Formula & Symmetry & Case & Theory & Remark & Result \\
\hline
GaP & F-43m & Si substituting for P at an intrinsic stacking fault (ISF) on (111), charge -1 & PBEsol on rescaled r2SCAN geometries (VASP) & not checked against measurements; uncertain by about 0.005 eV from the potential step across the fault & dopant segregation energy at the site closest to the fault plane, taken from the side of the polar fault with the lower dopant energy, negative values meaning segregation is favored 0.006 eV; dopant segregation energy at the most favorable site near the fault, taken from the side of the polar fault with the lower dopant energy, negative values meaning segregation is favored -0.002 eV \\
Ru & Fm-3m & Li substituting for Ru at an intrinsic stacking fault (ISF) on (111) & RPBE on rescaled r2SCAN geometries (VASP) & not checked against measurements & segregation energy at the site closest to the fault plane (negative = bound) 0.176 eV; minimum segregation energy among sites near the fault, negative if attractive -0.095 eV \\
AlN & F-43m & Se substituting for N at an intrinsic stacking fault (ISF) on (111), charge +1 & PBEsol on rescaled r2SCAN geometries (VASP) & not checked against measurements; uncertain by about 0.02 eV from the potential step across the fault & dopant segregation energy at the site closest to the fault plane, taken from the side of the polar fault with the lower dopant energy, negative values meaning segregation is favored 0.518 eV; dopant segregation energy at the most favorable site near the fault, taken from the side of the polar fault with the lower dopant energy, negative values meaning segregation is favored -0.116 eV \\
Ga_Rh in RhSi(011) (structure type MnP, Si termination, depth 0.8 Å) & - & axes b < a < c & rev-vdW-DF2 & this method missed its lab check on pure metals; reference state: a whole plane shifted sideways, so it may depend on the slab's size & energy of segregation from the corresponding site 3.3 Å deep to this site (negative if favorable) -0.58 eV \\
Cu & Fm-3m & Cu-site In at the energy barrier top for 1/2[1-10] shear on (110) & RPBE on r2SCAN geometries & not checked against measurements & segregation energy at the site closest to the fault plane (negative = bound) -0.133 eV; minimum segregation energy among sites near the fault, negative if attractive -0.133 eV \\
GaSb & F-43m & B on Ga's site at the intrinsic stacking fault on (111), charge 0 & r²SCAN & not checked against measurements & segregation energy at the site closest to the fault plane (negative = bound) 0.032 eV; minimum segregation energy among sites near the fault, negative if attractive -0.006 eV; Δγ per 1% of sites (dilute random solution estimate) -0.3 mJ/m² \\
ZnO & P63mc & F on O's site at the inversion domain boundary of the type IDB* on (10-10), charge +1 & PBEsol on r2SCAN geometries & not checked against measurements & segregation energy at the site closest to the fault plane (negative = bound) -0.150 eV \\
Si replacing one Ni atom in the topmost atomic layer of the Ni-terminated (100) surface of δ-Ni2Si & - & axes b < a < c & RPBE on rescaled rev-vdW-DF2 geometries & the same calculation in rev-vdW-DF2 missed its lab check on pure metals & energy of segregation from the corresponding site 4.4 Å deep to this site (negative if favorable) -1.41 eV \\